First-principles data

Task: estimate the DFT-LDA result for a nanosheet of 3R-MoTe2 [R3m, rhombohedral] (1L).
Answer: ionization potential 5.08 eV
As measured, MoTe2 (P63/mmc) has an ionisation energy of 4.9 eV ((0001) face, photoemission).

Task: estimate the WC result for a (001)-oriented rock-salt KF surface (10.6 Å thick).
Answer: ionization potential 6.04 eV
When KF (Fm-3m) is measured, the ionisation energy is 10.44 eV (photoelectric threshold).